Q: What does optB88-vdW//PBE0-D3(BJ) give for the gas-phase reaction Al(CH3CH(CH2)CH3)2(Me-amd) → Al(CH3NC(CH2)NCH3)(CH3CH(CH2)CH3) + CH3CH(CH3)CH3 (Me-amd: N,N'-dimethylacetamidinate) (remark: not checked against measurements)?
A: The reaction enthalpy at 298 K is 128.8 kJ mol⁻¹.

Q: What does harmonic transition-state theory on RPBE//rev-vdW-DF2 give for the reaction C6H6* → CHCHCHCHCHCH* on Co(0001) (remark: the reactant is unbound in this method, so this means little)?
A: The log₁₀ of the forward rate constant k$_{f}$ (s⁻¹) at 200 °C is 2.1, the log₁₀ of the forward rate constant k$_{f}$ (s⁻¹) at 300 °C is 3.9 and the log₁₀ of the forward rate constant k$_{f}$ (s⁻¹) at 400 °C is 5.1.

Q: What does LAK on r²SCAN geometries give for a Zn atom (bonded to 4 O; 2.72 Å from the defect) at an O vacancy holding one H (charge -1; as H on metal; the missing O was bonded to 2 In and 1 Ga; nearest metals In at 1.9 Å, Ga at 2.1 Å, In at 2.3 Å, Zn at 2.7 Å and Zn at 3.2 Å) in amorphous phase of In-Ga-Zn-O with 2:1:1 cation stoichiometry (remark: such values missed their lab check; a learned potential made the glass; it may ionize in a larger cell; metals trap two of the electrons, and in HSE06 such forms are almost never as stable as charge +1)?
A: The C_Q(⁶⁷Zn) is -23.2 MHz.

Q: What does ωB97X-D3(BJ) give for gaseous BCl2(acac)⁺ (doublet, cation of: (acetylacetonato)dichloroborane)?
A: The zero-point energy correction is 3.308 eV.

Task: estimate the B3LYP-D4/C-PCM result for TS2 (GeF$_{3}$-OGe(OH)$_{3}$ + HCl, Ge–O cleavage, GeO$_{2}$ cluster model, aq.) (3 further explicit waters, etchant at 1 mol/L, its parts already together, associative path; at this point: Ge-Cl forms).
Answer: Ge–O_LG distance (LG: leaving group) 1.772 angstrom, modulus of the imaginary frequency ω$_{i}$ 42 cm⁻¹, Ge-Cl distance (forming bond) 3.422 angstrom and angle between the incoming and leaving groups at the reaction center 74 deg

Q: What does r²SCAN ΔSCF on r²SCAN+rVV10 geometries give for a surface O atom (bonded to Ga, and to In of the adsorbate; accepting an H bond from O; 0.5 Å below the adsorbate-free surface's top heavy atom) beside the adsorbed product of the step O-In(NMe2)2* + H2O → O-In(NMe2)(OH)* + HNMe2 (earlier: In(NMe2)3 monomer binds at O-H and loses NMe2 as HNMe2) on amorphous InGaZnO4 with 6.9 OH per nm² (coverage 0.86 per nm²) (remark: its lab check passed, but had no case like this; one small patch, and a learned potential made the glass; the surface is metastable, as it has a lower form; the product may have lower forms)?
A: The O 1s core-level binding energy (CLBE, from the surface's pre-adsorption vacuum level, aligned to one measured peak) is 534.56 eV, the O 1s relative binding energy (substrate line set to zero) is 0.02 eV, the O 1s XPS shift due to initial-state effects, measured from the substrate's own peak is -0.23 eV and the relaxation contribution to the O 1s chemical shift with respect to the substrate peak is 0.25 eV.

Task: estimate the ωB97M-V/SMD//B3LYP-D4 result for the intermediate in the aqueous cleavage of the Si-H bond of Si(OH)3-H by HF2⁻ (3 further explicit waters, etchant at 1 mol/L, associative path; at this point: adduct).
Answer: Si–H(leaving group) Wiberg bond index 0.81, charge of the central Si in Knizia's intrinsic atomic orbital scheme 1.68 e, intrinsic atomic orbital (IAO) charge of the departing hydrogen -0.26 e and WBI of the newly formed Si–F bond 0.46

Q: What does r²SCAN-D4//ωB97X-D3(BJ) give for gaseous BF3 (name: boron trifluoride)?
A: The first adiabatic ionization energy is 14.80 eV.